Crystal; System; Method; Remark; Activation energy for permeation, from the gas phase to the top of the easiest path through the glass [eV]; Bottleneck energy of the easiest diffusion path through the glass, relative to the most stable site [eV]
SiO2 (amorphous, ordinary density, from bond switching); one Kr atom, in the ring of 10 Si and 10 O forming one cell's limiting constriction, whose centre lies 2.59 Å from the nearest atom of the undistorted network, shortest contact 2.85 Å for Kr···O; rev-vdW-DF2 on r2SCAN+rVV10 geometries; "the same calculation in r2SCAN+rVV10 missed its lab check on average over such films; the glass is a bond-switching model"; 0.77; 1.02